Simulation summary

## Sn3SiGe4 (P3m1, no. 156)
SevenNet-0 (machine-learned potential) results
formation enthalpy: 0.07 eV/atom

## NbWS4 (P-6m2, no. 187), on the lattice of NbWSe4
optB86b-vdW results
density of states N(E) averaged over approximately EF ± 0.2 eV: 0.487 states/eV per atom

## MgCd2ZnO4 (Pm, no. 6), +1% uniaxial strain along [001]
MACE-MPA-0 (machine-learned potential) results
average volume per atom: 14.4 A^3/atom

## WMo3S8 (Pmm2, no. 25), +0.75% biaxial strain in the (010) plane
PET-MAD-S 1.6+D3(BJ) (machine-learned potential) results
average volume per atom: 18.1 A^3/atom

## Co2Cu2Al (Imm2, no. 44), -0.5% uniaxial strain along [100]
DFT (PBEsol) results
magnetization M: 0.54 μ_B/atom

## MgCdZn2Se4 (Cm, no. 8)
HSE06@PBE results
calculated lowest direct band-gap energy E_dir: 2.235 eV

## Sc2InGaO6 (P-6m2, no. 187)
BLYP results
electron band mass: 0.41 m_0

## TiPd6Ge3Si3 (P3m1, no. 156)
r2SCAN meta-GGA results
remark: not the ground state; doubtful: it includes the strain energy of another functional's geometry
formation enthalpy: -0.31 eV/atom

## Sr3O2Se (I4/mmm, no. 139)
DFT (PBEsol) results
remark: without LO-TO splitting
highest Γ-point phonon frequency: 341 cm^-1

## PbTiO4 (Cmmm)
DFT-LDA results
electron band mass: 0.29 m_0

## RuCuAl4 (P4/nmm), +1% biaxial strain in the (001) plane
PW91 results
average volume per atom: 16.8 A^3/atom

## Sb3GaSe4Te2, isolated sheet, +1% biaxial strain in its plane
DFT (PBE) results
calculated Eg: 0.45 eV

## Na2Li3F5 (I4/mmm), +3% biaxial strain in the (001) plane
DFT (PBEsol) results
calculated lowest direct band-gap energy E_dir: 6.537 eV

## Pb6C5Ge (P3m1)
rev-vdW-DF2 results
average volume per atom: 20.9 A^3/atom

## Mg2SbS2 (P63/mmc)
r²SCAN+D4 results
remark: doubtful
density of states N(E) averaged over approximately EF ± 0.2 eV: 0.855 states/eV per atom

## Na2PtO6 (R-3, no. 148)
DFT (PBE) results
remark: doubtful
hole eff. mass (directional harmonic avg.): 2.444 m_0

## normal spinel Mg2SnO4 (Fd-3m)
PBE+D3(BJ) results
calculated lowest direct band-gap energy E_dir: 1.957 eV

## In2Ga3As5 (R3m, no. 160)
SevenNet-l3i5 (machine-learned potential) results
formation enthalpy: -0.28 eV/atom

## NbAl5 (P-3m1, no. 164)
DFT-LDA results
density of states N(E) averaged over approximately EF ± 0.4 eV: 0.472 states/eV per atom

## PbRuO3 (I4/mcm, no. 140)
r2SCAN meta-GGA results
average volume per atom: 12.4 A^3/atom

## SnGe (P63/mmc), at 4 GPa
DFT (PBEsol) results
remark: doubtful
average vF: 11.02 10⁵ m/s

## VTi3Si2Ge2 (Pm), +1.2% biaxial strain in the (010) plane
r2SCAN meta-GGA results
longest Ge bond length in the first coordination shell: 2.988 Å
out-of-plane strain ε⊥ for the (010) orientation: -0.942 %

## SnSi5C6 (P3m1), -0.8% biaxial strain in the (0001) plane
TPSS results
calculated lowest direct band-gap energy E_dir: 2.302 eV

## La2ScInO6 (Fm-3m, no. 225)
SevenNet-l3i5 (machine-learned potential) results
remark: without LO-TO splitting
highest Γ-point phonon frequency: 781 cm^-1

## AlBAsSb (R3m)
DFT (PBE) results
calculated lowest direct band-gap energy E_dir: 1.064 eV

## Li2VNbO6 (R-3, no. 148)
PET-OMAD-S (machine-learned potential) results
GH: 97.18 GPa
isotropic Young's modulus in the Voigt–Reuss–Hill (VRH) scheme: 238.2 GPa
stiffness matrix element C11: 277.9 GPa
stiffness matrix element C12: 59.78 GPa
stiffness matrix element C13: 90.12 GPa
stiffness matrix element C33: 266.0 GPa

## ZrSiC2 (P3m1, no. 156), P3m1 order with 25% unlike pairs
DFT (PBE) results
average volume per atom: 13.4 A^3/atom

## YLuSi2O7 (C2), -0.8% biaxial strain in the (001) plane
PET-OMAD-S (machine-learned potential) results
total energy per atom referenced to zero strain: 0.984 meV/atom
⟨σ∥⟩ (tension positive): -1.537 GPa

## thallium metavanadate (Pbcm, no. 57)
DFT (PBEsol) results
lowest optical-branch frequency at the BZ center (negative for an imaginary mode): 22.26 cm^-1

## W3Co8Al (R3m, no. 160)
PET-OMat-S (machine-learned potential) results
formation enthalpy: -0.03 eV/atom

## TaRuC2 (P4/mmm, no. 123)
DFT (PBE) results
speed of sound (longitudinal, polycrystalline): 6.276 km s⁻¹
transverse wave speed cT in a polycrystalline solid: 3.126 km s⁻¹
Debye characteristic temperature from elastic data: 473.6 K

## CoAgCu2 (Cmmm)
MACE-MPA-0 (machine-learned potential) results
GH: 48.47 GPa
isotropic Young's modulus in the Voigt–Reuss–Hill (VRH) scheme: 129.5 GPa
Poisson's ratio from the Hill-averaged bulk and shear moduli: 0.336
speed of sound (longitudinal, polycrystalline): 4.636 km s⁻¹
transverse wave speed cT in a polycrystalline solid: 2.306 km s⁻¹
Debye characteristic temperature from elastic data: 324.5 K